Task: estimate the DFT-r2SCAN result for KGeOsO5 (C2/c).
Answer: largest atomic moment 1.06 μB, magnetisation 0.00 T and lead of parallel spins over the best other order -268 meV per magnetic atom

Task: estimate the DFT-r2SCAN result for nickel(III) phosphate (NiPO4) (C2/c).
Answer: largest atomic moment 0.97 μB, magnetisation 0.20 T, size of the spin polarisation at Fermi level 20 % and lead of parallel spins over the best other order 11 meV per magnetic atom

Task: estimate the DFT-PBE result for Pd2IrMn3 (P2/m).
Answer: largest atomic moment 3.55 μB, magnetisation 0.00 T, size of the spin polarisation at Fermi level 0.0 % and lead of parallel spins over the best other order -289 meV per magnetic atom

Q: What does r2SCAN+U give for Mn3O6H (Pmn2_1)?
A: The largest atomic moment is 3.03 μB, the magnetisation is 1.31 T, the size of the spin polarisation at Fermi level is 100 % and the lead of parallel spins over the best other order is 44 meV per magnetic atom.